Simulation summary

[r²SCAN] Co2FeAl [Fm-3m], at 300 K: cubic-to-harmonic force ratio in percent at classical thermal displacements = 12, percentage of the inverse lifetime of heat-carrying phonons due to four-phonon collisions = 9, coherence contribution to lattice thermal conductivity in percent = 1
[r²SCAN] sodium dysprosium sulfide NaDyS2 [R-3m, No. 166]: ion-clamped dielectric constant = 4.81, ionic dielectric constant ε_ion = 7.92, RI = 2.19, Δn = 0.271, reflectance R (hν < E_g) = 0.140, electronic dipole polarizability = 12.1 Å³ per formula unit
[r²SCAN] barium platinum oxide Ba5Pt2O9 [P321, No. 150], absolute temperature 300 K: phonon frequency at 50% of cumulative κ_lat (grain size 100 nm) = 43 cm^-1, phonon frequency at 90% of cumulative κ_lat (grain size 100 nm) = 163 cm^-1
[r²SCAN] Ag6V2O13As2 [C2/c, No. 15]: rms displacement of Ag along the a axis at 298 K = 0.150 Å, square root of the b-axis mean-square displacement of Ag at 298 K = 0.154 Å, u_rms of Ag along c at 298 K = 0.184 Å, rms displacement of V along the a axis at 298 K = 0.090 Å, square root of the b-axis mean-square displacement of V at 298 K = 0.111 Å, u_rms of V along c at 298 K = 0.104 Å
[r2SCAN+U] NiLiRb5Si2O8 [C2/c, No. 15], absolute temperature 300 K: Λ_median of heat-carrying phonons = 2.2 nm, median speed of heat-carrying phonons = 1.8 km/s, median lifetime of heat-carrying phonons = 1.3 ps
[PBEsol+U] BaCu2O3 [Cmmm]: centre of the most intense infrared absorption band = 451 cm^-1, highest infrared intensity among the vibrational modes = 1241 km/mol, total IR intensity = 3339 km/mol, highest polar LO phonon frequency = 647 cm^-1
[r²SCAN] barium zinc ruthenium oxide Ba3ZnRu2O9 [P-3m1, No. 164], absolute temperature 300 K: cubic-to-harmonic force ratio in percent at classical thermal displacements = 16, percentage of the inverse lifetime of heat-carrying phonons due to four-phonon collisions = 7, coherence contribution to lattice thermal conductivity in percent = 9
[r²SCAN] Sr3Ga2N4 [Pnna], at 600 K: κ_L,a = 1.6 W/(m·K), lattice thermal conductivity along the b axis = 2.0 W/(m·K), lattice part of the thermal conductivity along c = 1.3 W/(m·K)
[r2SCAN+U] NiInO3 [R3c] (remark: has imaginary modes; may be too low, without LO-TO splitting): highest phonon frequency ω_max = 600 cm^-1
[r2SCAN+rVV10] sodium tin phosphide NaSnP [P6_3mc, No. 186]: one-dimensional rms displacement of Na atoms at 0 K = 0.077 Å, one-dimensional rms displacement of Sn atoms at 0 K = 0.043 Å, one-dimensional rms displacement of P atoms at 0 K = 0.055 Å
[r²SCAN] Ti8CN7 [Fm-3m, No. 225]: average phonon frequency of the Ti atoms = 265 cm^-1, average phonon frequency of the C atoms = 642 cm^-1, average phonon frequency of the N atoms = 530 cm^-1
[r2SCAN+rVV10] Bi3In3Se8 [R-3m]: d_NN(In–Se) = 2.67 Å, d_NN(Bi–Se) = 2.94 Å
[r2SCAN with spin–orbit coupling] Mg2ZnSe2S [Cmc21], electrons: Seebeck coefficient α for a doping density of 1e+18/cm³ at 300 K = -297 μV K⁻¹, Seebeck coefficient α for a doping density of 1e+19/cm³ at 300 K = -123 μV K⁻¹, Seebeck coefficient α for a doping density of 1e+20/cm³ at 300 K = -32 μV K⁻¹
[r2SCAN+rVV10 and r2SCAN] La2SeS2 [P-3m1]: effective longitudinal optical phonon frequency = 31 meV
[r²SCAN] niobium palladium selenide Nb2Pd3Se8 [Pbam, No. 55]: average phonon frequency of the Pd atoms = 157 cm^-1, average phonon frequency of the Nb atoms = 201 cm^-1, average phonon frequency of the Se atoms = 165 cm^-1
[r²SCAN] strontium lanthanum indium oxide SrLaInO4 [Pca2_1, No. 29]: stiffness matrix element C11 = 190 GPa, stiffness matrix element C12 = 92.3 GPa, stiffness matrix element C13 = 107 GPa, stiffness matrix element C22 = 150 GPa, stiffness matrix element C23 = 89.7 GPa, stiffness matrix element C33 = 167 GPa
[r²SCAN] Mg2B24C [P-4n2, No. 118], absolute temperature 600 K: Λ_median of heat-carrying phonons = 9.9 nm, median speed of heat-carrying phonons = 5.8 km/s, median lifetime of heat-carrying phonons = 1.9 ps
[r2SCAN with spin–orbit coupling] Mg3Si2O5(OH)4 [P31m], electrons: Seebeck coefficient α for a doping density of 1e+18/cm³ at 300 K = -408 μV K⁻¹, Seebeck coefficient α for a doping density of 1e+19/cm³ at 300 K = -217 μV K⁻¹, Seebeck coefficient α for a doping density of 1e+20/cm³ at 300 K = -71 μV K⁻¹
[r2SCAN and r2SCAN+rVV10] Te2Se [P6_3mc, No. 186]: ion-clamped dielectric constant = 26.9, ionic dielectric constant ε_ion = 104, RI = 5.19, Δn = 1.505, reflectance R (hν < E_g) = 0.458, electronic dipole polarizability = 19.6 Å³ per formula unit
[r²SCAN] SiO2 [Cc, No. 9]: largest electro-optic tensor element r_ij = 0.65 pm/V, largest product of the cubed refractive index and the Pockels coefficient = 2.03 pm/V, highest n³r normalized by the relative permittivity in the field direction = 0.54 pm/V
[r²SCAN] alpha-alane (AlH3), absolute temperature 600 K: phonon frequency at 50% of cumulative κ_lat (grain size 100 nm) = 188 cm^-1, phonon frequency at 90% of cumulative κ_lat (grain size 100 nm) = 304 cm^-1
[r²SCAN] lithium rhodium fluoride LiRhF6 [R-3, No. 148]: phonon free energy at 50 K = 57 meV per atom, phonon free energy at 100 K = 54 meV per atom, phonon free energy at 200 K = 42 meV per atom, phonon free energy at 298 K = 21 meV per atom, phonon free energy at 600 K = -79 meV per atom, phonon free energy at 1000 K = -269 meV per atom
[r²SCAN] holmium copper antimonide HoCuSb2 [P4/nmm, No. 129]: superconducting Tc at mu* = 0.10 in the absence of 4f moments = 0.48 K, superconducting Tc at mu* = 0.16 in the absence of 4f moments = 0.00 K
[r2SCAN with spin–orbit coupling] niobium vanadium oxide NbV3O10 [P-4m2, No. 115], holes in the valence band: max. power factor/τ (T = 300 K) = 6.2 ×10¹⁰ W/(m K² s), max. power factor/τ (T = 600 K) = 14 ×10¹⁰ W/(m K² s), max. power factor/τ (T = 900 K) = 20 ×10¹⁰ W/(m K² s)
[r²SCAN] mercury zinc sulfide HgZnS2 [Pmn2_1, No. 31]: largest electro-optic tensor element r_ij = 7.63 pm/V, largest product of the cubed refractive index and the Pockels coefficient = 132 pm/V, highest n³r normalized by the relative permittivity in the field direction = 9.66 pm/V
[r²SCAN] 4H-SiC [P63mc]: Fröhlich α (electrons) = 0.327, polaron binding energy E_pol (electron) = 40 meV, electron polaron effective mass = 0.38 m_0, hole Fröhlich parameter α_h = 0.587, hole polaron binding energy = 72 meV, hole-polaron mass m_pol = 1.4 m_0
[r²SCAN] Sr2Sn3O8 [P63mc]: highest polar LO phonon frequency = 654 cm^-1
[r2SCAN+rVV10] CuSr2O2I2 [I4/mmm, No. 139], absolute temperature 300 K: κ_L,a = 4.7 W/(m·K), lattice thermal conductivity along the b axis = 4.7 W/(m·K), lattice part of the thermal conductivity along c = 0.70 W/(m·K)
[r²SCAN] GaZn2SbO6 [R3, No. 146]: powder d_eff = 1.28 pm/V, maximum SHG coefficient d for parallel pump and harmonic polarizations = 1.85 pm/V, Miller's delta = 0.037 pm/V
[r2SCAN with spin–orbit coupling] defect chalcopyrite Ga2ZnSe4 [I-4, No. 82], electrons in the conduction band: Seebeck coefficient α for a doping density of 1e+18/cm³ at 600 K = -361 μV K⁻¹, Seebeck coefficient α for a doping density of 1e+19/cm³ at 600 K = -177 μV K⁻¹, Seebeck coefficient α for a doping density of 1e+20/cm³ at 600 K = -72 μV K⁻¹
[r²SCAN] strontium aluminum tantalum oxide Sr4AlTaO8 [Cmmm, No. 65]: highest phonon frequency ω_max = 854 cm^-1, ⟨ω_ph⟩ = 316 cm^-1, Debye temperature from the mean phonon frequency = 607 K, widest phononic band gap = 25 cm^-1, zero-point vibrational energy = 58.8 meV per atom, constant-volume specific heat (Cv, 298 K) = 0.409 J/g·K
[r2SCAN+rVV10] barium strontium silver antimonide BaSrAgSb [F-43m, No. 216]: one-dimensional rms displacement of Ba atoms at 0 K = 0.042 Å, one-dimensional rms displacement of Sr atoms at 0 K = 0.049 Å, one-dimensional rms displacement of Ag atoms at 0 K = 0.057 Å, one-dimensional rms displacement of Sb atoms at 0 K = 0.043 Å